GaAs, complex formed by a carbon dopant on an arsenic site and a gallium-on-arsenic antisite, charge 0, spin 1/2, about Cs symmetry by PBEsol on HSE06 geometries (remark: probably depends on the cell's size) -> total net spin on arsenic atoms 0.48 electrons, total net spin on carbon atoms 0.00 electrons, total net spin on gallium atoms 0.52 electrons